DFT results

crystal; space group; case; method; remark; surface energy [J/m²]
YMnPdSi₂; I-4m2, No. 119; (1 0 0) face, slab thickness = 4.0 Å; HSE06 hybrid DFT; doubtful: it includes the strain energy of another functional's geometry; 0.92
VPd₂; Immm, No. 71; (1 0 0) face, slab thickness = 6.7 Å; r2SCAN meta-GGA; doubtful: it includes the strain energy of another functional's geometry; 1.97
Nb₂CSb; R-3m, No. 166; (11-20) face, slab thickness = 6.5 Å; HSE12s; doubtful: it includes the strain energy of another functional's geometry; 2.06
ordered Ta₀.₅Nb₀.₅C; I4₁/amd, No. 141; (1 0 1) face, slab thickness = 11.9 Å; PET-OMAD-S (machine-learned potential); -; 2.43
AgSbSe₃; C2/m, No. 12; (1 0 0) face, slab thickness = 13.6 Å; MS1; doubtful: it includes the strain energy of another functional's geometry; 0.21
Sc₄RhGa₃; P4/mmm, No. 123; (1 1 0) face, slab thickness = 7.0 Å; HSEsol; doubtful: it includes the strain energy of another functional's geometry; 1.50
AuSn; P4/mmm, No. 123; (1 1 0) face, slab thickness = 9.7 Å; PBEsol+D3(BJ); doubtful: it includes the strain energy of another functional's geometry; 0.96
YPtGa₄; Cmcm, No. 63; (1 1 0) face, slab thickness = 8.1 Å; r2SCAN meta-GGA; -; 1.23